DFT results

## H at an interstitial site in amorphous In-Si oxide (In:Si = 14:1 at. ratio), sample #4 (152 atoms), Fermi level at the CBM, relative to ½H₂
hybrid DFT (HSE06) results
remark: a learned potential made the glass; not checked against measurements
E_form (q = +1, most stable site): -1.34 eV
lowest formation energy over sites at charge -1, considering only hydride configurations at -1: 1.53 eV

## interstitial H in amorphous In-Ga-Sn-Zn oxide (In:Ga:Sn:Zn = 2:1:1:2), 145-atom sample no. 2, Fermi level at the conduction band minimum, against ½H2
DFT (r2SCAN) results
remark: a learned potential made the glass; not checked against measurements; the trap may ionise in a larger cell
formation energy E_f at the most favorable site for OH with two neighboring trapped electrons at charge -1: 0.62 eV

## H at an interstitial site in amorphous In-Si oxide (In:Si = 5:1 at. ratio), sample #2 (155 atoms), Fermi level at the CBM, relative to ½H₂
hybrid DFT (HSE06) results
remark: a learned potential made the glass; not checked against measurements
E_form (q = +1, most stable site): -1.49 eV
lowest formation energy over sites at charge -1, considering only hydride configurations at -1: 0.49 eV